First-principles data

Task: estimate the r²SCAN with half a core hole result for an O atom (neighbours Ga at 1.91 Å (which has 5 O), Zn at 2.05 Å (5 O), In at 2.31 Å (6 O), In at 2.57 Å (6 O)) in amorphous In-Ga-Zn oxide (In:Ga:Zn = 10:1:1) (defect-free, quenched sample 7, rearranged to a lower form, 1 eV broadening, energy scale calibrated to ZnO's measured peak) (remark: such values missed their lab check; a learned potential made the glass).
Answer: O K-edge XANES onset energy at σ = 0.25 Mb 531.51 eV, centroid energy of the O K-edge absorption spectrum between 528 and 548 eV 538.45 eV, X-ray absorption peak energy Ep (O K edge, 1st of 4 peaks) 533.7 eV, O K-edge absorption peak energy (2nd of 4 peaks) 537.8 eV, hν at O K-edge XAS peak 3 of 4 540.9 eV and E_peak (O K-edge XAS, peak 4 of 4) 546.4 eV

Task: estimate the LAK with a full core hole on r²SCAN geometries result for an O atom (neighbours Ga at 1.81 Å (which has 4 O), In at 2.13 Å (6 O), In at 2.20 Å (5 O), In at 2.63 Å (5 O); 2.5 Å from the defect) at an O vacancy (charge 0; the missing O was bonded to 2 In and 1 Ga; nearest metals Ga at 1.5 Å, In at 1.8 Å, In at 2.4 Å, Zn at 3.2 Å and Zn at 3.2 Å) in amorphous phase of InGaZnO4 (3 K/ps quench) (broadened by 1 eV, energy scale aligned to the experimental peak of ZnO) (remark: such values missed their lab check; a learned potential made the glass).
Answer: O K-edge XANES onset energy at σ = 0.25 Mb 531.76 eV, centroid energy of the O K-edge absorption spectrum between 528 and 548 eV 538.62 eV, X-ray absorption peak energy Ep (O K edge, 1st of 3 peaks) 533.4 eV, O K-edge absorption peak energy (2nd of 3 peaks) 540.7 eV and hν at O K-edge XAS peak 3 of 3 547.0 eV